Computed values

We ran r²SCAN on an O atom (bonded to 2 Ga and 1 Zn; to 2 Ga and 2 Zn without the defect; 3.47 Å from the defect) at interstitial H (charge +1; as a hydroxyl; nearest metals Ga at 2.4 Å, Zn at 2.6 Å, Zn at 2.9 Å, Ga at 3.2 Å and Zn at 3.2 Å) in amorphous Ga-Zn oxide (Ga:Zn = 1:1) (remark: not checked against measurements; a learned potential made the glass; includes a lasting rearrangement of the glass; without the cell's charged background, about 0.2 eV higher per unit of positive charge; with the core hole its sign may differ) and found that its initial-state chemical shift of the O 1s binding energy from its mean in the defect-free film is -0.14 eV and its O 1s binding energy shift without final-state effects, relative to the same atom in the absence of the defect is -0.74 eV.

We ran PBEsol on a freestanding [110]-oriented nanowire, 0.99 nm in diameter, of Co (space group Fm-3m) (18 atoms per repeat) and found that its average bond length change upon relaxation from the ideal cut is -1.4 % and its maximum internuclear distance across the wire is 9.2 Å.

We ran r²SCAN on diffusion of the interstitial C along the Σ7 (321)[-111] symmetric tilt grain boundary in CsCl-type RuAl (remark: not checked against measurements) and found that its E_seg relative to the same defect in bulk RuAl (negative = bound) is -1.17 eV.

When MoHCp2Cl adsorbed on Mo(110) is calculated with rev-vdW-DF2 (remark: an adsorbate's ring lies on the surface, and has nearly left its metal; some starts fell apart, so it may be short-lived), the net charge of the adsorbed species by Bader analysis is -2.55 e, the work function change upon adsorption at one adsorbate per 1.75 nm² is -0.71 eV and the highest harmonic vibrational frequency of the adsorbate is 3095 cm⁻¹.

We ran HSE06 on r2SCAN geometries on a Zn atom (bonded to 4 O at 1.85 to 2.08 Å) in amorphous indium gallium zinc oxide with an atomic ratio of In:Ga:Zn = 2:1:2 (defect-free, quenched sample 5) (remark: such values missed their lab check; a learned potential made the glass) and found that its electric quadrupole interaction constant C_Q(⁶⁷Zn) is -32.0 MHz.

When vacancy-mediated Ti diffusion in Al3Ni2 (space group P-3m1) (on Al's site, paired with a vacancy of Al) is calculated with optB86b-vdW on r2SCAN geometries (remark: not checked against measurements; an upper bound; activation energies built on it missed their lab check), the migration energy in the (001) plane is 0.68 eV, the upper bound on the 3D migration barrier is 0.98 eV and the peak energy of the highest impurity–vacancy exchange step, measured from the most strongly bound impurity–vacancy pair is 0.62 eV.

When a Hf atom (bonded to 6 O at 2.00 to 2.30 Å; bonded to the added O; 2.7 Å into the amorphous HfO2 from the electrode's outer plane) at interstitial O (1.8 Å into the amorphous HfO2 from the electrode's outer plane) in a stack of Ti3AlC(001)–amorphous HfO2–Ti3AlC(001) junction is calculated with r2SCAN ΔSCF (remark: atoms' shifts narrowly missed their lab check; one small model of the interface; the stack's own moments are left out; a final state screened by an electron from the metal, up to 1 eV under the poorly screened one; the oxide's binding energies are probably too high), the offset of the solid's Fermi-referenced Hf 4f binding energy from the vacuum-referenced Hf 4f ionization energy of gaseous HfF4 is -8.45 eV.

We ran r²SCAN on Au on Ga's site at the Ga core of the perfect 60° dislocation in GaAs (space group F-43m) (Burgers vector 1/2⟨110⟩, line along ⟨110⟩, glide plane (111), core structure: glide set, with a 5/7 ring and a single period, one defect per 16.0 Å of line) (remark: this method missed its lab check in Si) and found that its Eb to the dislocation (q = 0, Eb > 0 attractive) is 1.54 eV.

When chlorine loss from adsorbed SiH3Cl (SiH3Cl* → SiH3* + Cl*) on the Si-terminated C54-TiSi2(111) slab carrying 3.7 preadsorbed N(CH3)2/nm² (1.36 nm² cell) is calculated with r2SCAN+rVV10//rev-vdW-DF2 (remark: the same calculation in rev-vdW-DF2 missed its lab check on clean surfaces' barriers; an adsorbed state may be short-lived; it may split as it lands; the layer rearranges into a higher form than its reference, and a lower one may exist), the reaction barrier measured from the adsorbed reactant is 0.79 eV.

We ran PBEsol on HSE06 geometries on a Ga–vacancy defect pair (Ga_Zr–Va_O) in monoclinic ZrO2 (space group P21/c) (charge +2, spin 1/2, on the O site with 3 Zr at a mean 2.09 Å, about C1 symmetry, nucleus: Zr with 7 O at 2.04 to 2.28 Å, 4.7 Å from the atom with the most spin) (remark: the isotropic part is numerically unsure by about 3 MHz; the isotropic part lacks core polarization) and found that its a_iso(⁹¹Zr) is -2.66 MHz.

We ran r2SCAN+rVV10 on the reaction O-H* + InMe3 → O-InMe2* + CH4 (first ligand exchange) on dried amorphous SiO2, with strained, exposed Si and 1.4 free OH per nm² (1.45 nm² cell) (remark: not checked against measurements; may bind too strongly, as part of the slab is held; one patch of a glass that a learned potential made) and found that its energy change on reactant adsorption (adsorbed minus separated) is -0.85 eV.

When atomic F adsorbed on Ru(0001) precovered with 13.8 O per nm² (1.02 nm² cell) is calculated with optB88-vdW//rev-vdW-DF2 (remark: the same calculation in rev-vdW-DF2 missed its lab check on clean surfaces), the adsorption energy E_ads (negative = bound) is -2.73 eV and the adsorption energy relative to that on the clean surface (positive = destabilized) is 1.52 eV.

We ran ωB97M-V//ωB97X-D3(BJ) on the gas-phase reaction Hf(CH3O)3(NH2) + NH3 → Hf(CH3O)2(NH2)2 + CH3OH (remark: this method missed its lab check on transition metals' reaction enthalpies) and found that its ΔrH(298 K) is 71.5 kJ/mol, its ΔG_rxn (100 °C, 1 bar) is 66.8 kJ/mol, its ΔG_rxn (200 °C, 1 bar) is 64.2 kJ/mol, its ΔG_rxn (300 °C, 1 bar) is 61.2 kJ/mol and its ΔG_rxn (400 °C, 1 bar) is 58.0 kJ/mol.

We ran PBEsol ΔSCF on r2SCAN geometries on a C–Ga defect pair (C_Ge–Ga_Ge) in Ge (at the measured lattice, charge -1, atom: Ge with 1 C at 2.07 Å and 3 Ge at 2.49 to 2.51 Å, 2.1 Å from the defect) (remark: such values missed their lab check; one k-point can split like atoms by about 0.3 eV) and found that its Ge 2p core-level shift (CLS) referenced to the ideal bulk crystal is 0.11 eV.

We ran HSE06 ΔSCF on an O atom (bonded to 2 Si at 1.62 to 1.67 Å with an angle of 137°; 3.2 Å from the defect's centre; 0.8 Å into the amorphous SiO2 from the interface) at interstitial H (charge -1; 2.4 Å into the amorphous SiO2 from the interface) in a stack of SiO2 on Si(111) (remark: atoms' shifts narrowly missed their lab check; one small model of the interface; a bond of the stack has broken) and found that its ΔEB(O 1s) relative to the same atom in the defect-free system is -0.35 eV.

We ran r²SCAN on a Ga atom (bonded to 5 O; to 4 O without the defect; 2.59 Å from the defect) at interstitial H (charge +1; as a hydroxyl; nearest metals Ga at 2.4 Å, Zn at 2.5 Å, Ga at 2.6 Å, Ga at 3.0 Å and Ga at 3.1 Å) in amorphous Ga-Zn-O with Ga:Zn = 2:1 (remark: not checked against measurements; a learned potential made the glass; without the cell's charged background, about 0.2 eV higher per unit of positive charge; with the core hole its sign may differ) and found that its initial-state chemical shift of the Ga 1s binding energy from its mean in the defect-free film is 0.65 eV and its Ga 1s binding energy shift without final-state effects, relative to the same atom in the absence of the defect is 0.39 eV.

When an O atom (bonded to 3 Ga; 3.16 Å from the defect) at an O vacancy (charge +2; the missing O was bonded to 2 Ga; nearest metals Ga at 2.5 Å, Ga at 2.9 Å, Ga at 3.2 Å, Ga at 3.4 Å and Ga at 3.6 Å) in amorphous Ga2O3 is calculated with HSE06 on r2SCAN geometries (remark: such values missed their lab check; a learned potential made the glass; includes a lasting rearrangement of the glass), the ¹⁷O quadrupole coupling C_Q (eQV_zz/h) is 7.14 MHz.

When a near-interface Ga dangling bond backed by three N, SiO2 on the polar faces of GaN (0.7 Å into the GaN from interface 1, the Ga face, (0001), of GaN against SiO2, total charge 0, reaction: among the atoms of Ga-H + H2O, a step that breaks Ga-H and O-H and forms Ga-O, Ga-H and H-H) is calculated with r2SCAN + harmonic transition-state theory (remark: one path at one site in one model; a more direct path may be much lower; only H's modes are counted, with one too many at the saddle; no tunnelling; not checked against measurements), the deuterium kinetic isotope effect (kH/kD) on the forward rate constant at 125 °C is 1.6 and the deuterium kinetic isotope effect (kH/kD) on the forward rate constant at 400 °C is 1.2.

We ran r²SCAN on polar orthorhombic (Pca21) Hf0.25Zr0.75O2 with Sc on 12.5% of the cation sites and compensating vacancies on 3.12% of the O sites (stress-free, one quasi-random Zr21Hf7Sc4O62 cell) (remark: not checked against measurements) and found that its average ion-clamped dielectric constant ε∞ is 4.85.

When a ferroelectric o-phase (Pca21) ZrO2 (001) layer between two grounded W (110) contacts (8 cation planes thick, bcc W strained to fit the film, abrupt single-domain model, polarization counted from cubic fluorite, with 1/2 O removed for each outermost cation at its top interface, polarized toward the top interface, at the interface that the polarization points toward) is calculated with r2SCAN+rVV10 (remark: not checked against measurements; the film reconstructed here), the interplanar distance from the film's interfacial cation layer to the nearest electrode plane is 2.49 Å, the buckling of the interfacial electrode plane is 0.28 Å, the Bader charge summed over the near half of the electrode, per interface area is -2.88 e/nm², the mean Bader charge on the outermost oxygen atoms of the film is -1.27 e and the z(outermost O) − z(outermost cations) in the film (z pointing outward) is 0.39 Å.

When an N atom (bonded to 2 H and N, and to Al of the surface; donating an H bond to N; one of 2 alike) of intact adsorbed N2H4 on bare (10-10) face of AlN (coverage 1.08 per nm²) is calculated with PBEsol ΔSCF on r2SCAN+rVV10 geometries (remark: its lab check passed, but had no case like this), the N 1s core ionization energy (relative to the vacuum level of the surface with no adsorbate, calibrated using one experimental peak) is 406.52 eV and the N 1s BE shift from the substrate signal is 5.16 eV.

When the aqueous oxidation of the Si-Ge bond of Si(GeH3)(SiH3)(OH)-GeH3 (a cluster model of SiGe) by HO2⁻ (3 further explicit waters, etchant at 1 mol/L, multistep oxidation) is calculated with ωB97M-V/SMD//B3LYP-D4 (remark: this method missed its lab check), the electronic energy change on forming the reactant complex from the isolated reactants is -72.9 kJ/mol, the TS1 electronic energy relative to the free reactants (Si-O bond forms) is -46.8 kJ/mol, the electronic energy of the adduct intermediate relative to the separated reactants is -69.6 kJ/mol, the relative electronic energy of TS2 (Ge-O forming, Si-Ge breaking, O-O breaking, H transfer) vs. separated reactants is -45.4 kJ/mol and the Eel(product complex) − Eel(separated reactants) is -512.8 kJ/mol.

When a Zn atom (bonded to 4 O; to 5 O without the defect; 2.67 Å from the defect) at an O vacancy (charge +2; the missing O was bonded to 2 In, 1 Ga and 1 Zn; nearest metals In at 2.3 Å, In at 2.6 Å, Zn at 2.7 Å, Ga at 2.7 Å and In at 3.4 Å) in amorphous indium gallium zinc oxide with an atomic ratio of In:Ga:Zn = 2:3:1 is calculated with r²SCAN (remark: not checked against measurements; a learned potential made the glass; without the cell's charged background, about 0.2 eV higher per unit of positive charge; with the core hole its sign may differ), the initial-state chemical shift of the Zn 1s binding energy from its mean in the defect-free film is 0.59 eV and the Zn 1s binding energy shift without final-state effects, relative to the same atom in the absence of the defect is 0.38 eV.

We ran RPBE on r2SCAN geometries on an Os-on-Si substitution in WSi2 (space group I4/mmm) (rich limits set by the pure elements or spontaneous vacancies, ignoring other compounds) (remark: not checked against measurements; may not be converged with the cell's size) and found that its heat of solution of bulk osmium at the W-rich limit is 2.98 eV and its heat of solution of bulk osmium at the Si-rich limit is 3.43 eV.